Crystal  Symmetry  Case  Functional  Remark  Result
vapor-phase reaction between Cu(dmap)2 and a free H atom that yields Cu(CH3N(CH3)CH2CH(CH2)O)(dmap) and H2  -  dmap: 1-dimethylamino-2-propoxide  PW6B95-D3(BJ)//ωB97X-D3(BJ)  the same calculation in ωB97M-V missed its lab check on transition metals' reaction enthalpies; a species has a lower, rearranged form  ΔH of reaction at 298 K -21.7 kJ/mol
CHOH* dissociation into CH* and OH* on the ScSi(010) surface  -  -  non-spin-polarized r2SCAN+rVV10//rev-vdW-DF2  the same calculation in rev-vdW-DF2 missed its lab check; these minima needn't be the lowest  forward activation energy from the local minimum immediately preceding the transition state 0.126 eV; barrier of the reverse reaction from the nearest minimum on the product side of the transition state 2.134 eV
alpha-Al2O3  -  S substituting for O (SO), charge +1, spin 1/2, about C2 symmetry, nucleus: Al with 5 O at 1.77 to 2.06 Å and 1 S at 2.13 Å, 2.13 Å from the atom with the most spin, mean of 2 alike  PBEsol on HSE06 geometries  this charge is never the stable one; the isotropic part lacks core polarization  ²⁷Al isotropic hyperfine coupling constant -11.2 MHz; ²⁷Al dipolar hyperfine coupling b (A∥ = a_iso + 2b) 0.26 MHz
gaseous CoCp(CO)(CNMe)  -  name: carbonyl(cyclopentadienyl)(methyl isocyanide)cobalt  binary-encounter-Bethe (BEB) theory on Hartree-Fock orbitals with an ωB97M-V threshold  not checked against measurements; its ionization threshold is unsure  Maxwellian EII rate coefficient at kT_e = 2 eV 1.3e-15 m³/s; Maxwellian EII rate coefficient at kT_e = 3 eV 6.3e-15 m³/s; Maxwellian EII rate coefficient at kT_e = 5 eV 3.1e-14 m³/s; Maxwellian EII rate coefficient at kT_e = 10 eV 1.5e-13 m³/s
amorphous In-Ga-Zn oxide (In:Ga:Zn = 1:1:2)  -  O atom (bonded to 1 In, 1 Ga and 2 Zn; 3.56 Å from the defect) at interstitial H (charge -1; as a hydroxyl; nearest metals Zn at 2.4 Å, In at 2.6 Å, In at 2.7 Å, Ga at 2.9 Å and Zn at 2.9 Å)  HSE06 on r2SCAN geometries  such values missed their lab check; a learned potential made the glass; it may ionize in a larger cell; metals trap two of the electrons, and in HSE06 such forms are almost never as stable as charge +1; includes a lasting rearrangement of the glass  ¹⁷O quadrupolar coupling constant C_Q -1.75 MHz
InGaZnO4  -  O knock-on, layered, Ga/Zn-ordered structure, axes b < a < c, bonded to 3 In and 1 Zn, 182-atom cell at 0 K, kicked about 3° off [100], 60° from pointing at a bonded neighbour, on a line that passes 0.9 Å from the In atom 3.9 Å ahead, one trajectory after a recoil of 14.3 eV  r2SCAN molecular dynamics  may depend on the k-points and the cell's size  ΔE_pot at 311.75 fs (relative to the pristine crystal) 8.76 eV
ZrN  Fm-3m  one O atom captured by the N monovacancy, O next to 6 Zr, including the vacancy's formation, O taken from O2 gas, removed N referred to the pure element  DFT (r2SCAN)  not checked against measurements  solution energy without ZPE correction -1.41 eV; dissolution energy including zero-point vibrational energy -1.40 eV
Cl diffusion along the coincidence interface of Mo(001) with TiN(001)  -  matched at 8:9 surface cells, rotated by 45°, TiN strained by -0.7% and -0.7%  DFT (PBEsol)  the same calculation in r2SCAN missed its lab check; an idealized interface  segregation energy from the Mo lattice interior, most stable bulk site as reference (negative = stable segregation) -2.79 eV